Simulation summary

Formula, Case, Theory, Remark, Result
amorphous In-Ga-Zn-O (In:Ga:Zn = 10:1:1), "O atom (bonded to 1 In, 1 Ga and 1 Zn; 2.99 Å from the defect) at interstitial H (charge -1; as H on metal; nearest metals In at 1.7 Å, Zn at 2.2 Å, Ga at 3.0 Å, In at 3.1 Å and In at 3.5 Å)", HSE06 on r2SCAN geometries, "such values missed their lab check; a learned potential made the glass; usually not the lowest form at this charge; includes a lasting rearrangement of the glass; the sign means little, as η is near 1", C_Q(¹⁷O) 4.93 MHz
amorphous indium zinc oxide with an atomic In:Zn ratio of 1:5, "O atom (neighbours Zn at 1.96 Å (which has 4 O), Zn at 1.97 Å (4 O), Zn at 2.02 Å (4 O), In at 2.15 Å (3 O); 3.09 Å from the defect) at an O vacancy holding one H (charge -1; as H on metal; the missing O was bonded to 2 In and 2 Zn; nearest metals Zn at 1.8 Å, Zn at 2.0 Å, In at 2.3 Å, In at 2.7 Å and Zn at 3.4 Å)", LAK ΔSCF on r2SCAN geometries, "not checked against measurements; a learned potential made the glass; it may ionize in a larger cell; metals trap two of the electrons, and in HSE06 such forms are almost never as stable as charge +1; without the cell's charged background, about 0.2 eV higher per unit of positive charge", "E_B(O 1s) − ⟨E_B(O 1s, defect-free film)⟩ -0.34 eV"
"NH2/NH-terminated a-Si3N4 (4.3 NH2 nm⁻², 4.3 NH nm⁻²)", "etch step (*N)2(*NH)Si(OH) + H2O(g) → (*N)(*NH)Si(OH)2 + *NH (H2O breaking the Si-N back bond (to *N)), Si site with initial bond lengths Si-O 1.64 Å and Si-N 1.71, 1.79, 1.86 Å, breaking the 1.86 Å bond, 1.16 nm² cell", r2SCAN+rVV10, "one patch of a glass that a learned potential made; one site of one small amorphous model; the surface is metastable, as it has a lower form", barrier ZPE correction (referenced to the adsorbed initial state) 0.00 eV; ZPE correction to the transition-state energy relative to the separated reactants 0.10 eV; ZPE(adsorbed reactant state) − ZPE(separated reactants) 0.1 eV
adsorbate-free Y2O3(111) in the bixbyite structure, "surface Y atom (bonded to 5 O, and to O of the adsorbate; 0.8 Å below the adsorbate-free surface's top heavy atom; one of 2 alike) beside reacted EtOH (split into C2H5O (on Y) and H (on O)), at a coverage of 0.52/nm²", PBEsol ΔSCF on r2SCAN+rVV10 geometries, "its lab check passed, but had no case like this; its calibration, in a metal, may not carry over; other products may be lower; less sure for a transition metal in a compound", "Y 3d5/2 core ionization energy (relative to the vacuum level of the surface with no adsorbate, calibrated using one experimental peak) 160.96 eV"